{"formula": "monoclinic ZrO2", "sg": "P21/c", "case": "Al on Zr's site next to Al on Zr's site, charge -1, spin 1/2, about C1 symmetry, nucleus: Zr with 7 O at 2.09 to 2.25 Å, 4.0 Å from the atom with the most spin", "xc": "HSE06", "remark": "this charge is never the stable one; the isotropic part is numerically unsure by about 3 MHz; the isotropic part lacks core polarization", "isotropic hyperfine parameter a for zirconium-91 [MHz]": -0.47}